Computed values

formula  space group  case  theory  remark  result
ZrN  No. 225  B trapped at a vacancy of Zr, B neighboring 3 N, incl. Zr vacancy formation, μ_B from B2H6 with H2 as product, μ_Zr from pure Zr  r²SCAN  not checked against measurements  heat of solution without zero-point correction 4.92 eV; solution energy E_sol including zero-point energy 4.62 eV
HfB2  No. 191  Nb dopant on a Hf site (Nb_Hf)  optB86b-vdW on r2SCAN geometries  not checked against measurements; may not be converged with the cell's size  solution energy of Nb relative to bulk Nb and bulk Hf 0.85 eV